Computed values

formula, case, method, remark, shortest bond from adsorbate S to surface Mo [Å]
HexSH adsorbed on bare Mo(110), "coverage 0.89 per nm², intact", rev-vdW-DF2, "at best metastable, as a reacted form is lower in r2SCAN+rVV10", 2.44